Computed values

cobalt monosilicide (P2_13, no. 198), tin-on-cobalt substitution
functional: r2SCAN
remark: not checked against measurements; may not be converged with the cell's size
ΔE_f relative to the most stable Sn site (Co-rich limit set by E_f = 0 for a native defect): 4.54 eV
ΔE_f relative to the most stable Sn site (Si-rich limit set by E_f = 0 for a native defect): 1.19 eV
relative formation energy of Sn (most stable site = 0) at chemical potentials midway between the two limits: 2.87 eV

CuAl2 (I4/mcm), Sn on Cu's site
functional: RPBE
remark: not checked against measurements
ΔE_f relative to the most stable Sn site (Cu-rich limit set by E_f = 0 for a native defect): 1.77 eV
ΔE_f relative to the most stable Sn site (Al-rich limit set by E_f = 0 for a native defect): 0.63 eV
relative formation energy of Sn (most stable site = 0) at chemical potentials midway between the two limits: 1.20 eV

NiAl (Pm-3m), Sn on Ni's site
functional: r2SCAN
remark: not checked against measurements; may not be converged with the cell's size
ΔE_f relative to the most stable Sn site (Ni-rich limit set by E_f = 0 for a native defect): 3.20 eV
ΔE_f relative to the most stable Sn site (Al-rich limit set by E_f = 0 for a native defect): 1.15 eV
relative formation energy of Sn (most stable site = 0) at chemical potentials midway between the two limits: 2.17 eV

CoSi2 (Fm-3m), Sn on Si's site
functional: PBEsol
remark: not checked against measurements
ΔE_f relative to the most stable Sn site (Co-rich limit set by E_f = 0 for a native defect): 0.00 eV
ΔE_f relative to the most stable Sn site (Si-rich limit set by E_f = 0 for a native defect): 0.00 eV
relative formation energy of Sn (most stable site = 0) at chemical potentials midway between the two limits: 0.00 eV